Calculations on InLa$_5$S$_4$ (space group I4/m, no. 87) with PBEsol yield a cell volume per atom of 26 Å^3/atom.
With r2SCAN, we obtain for Cs$_4$Al$_2$O$_6$ (space group P2/m, no. 10) a cell volume per atom of 21 Å^3/atom.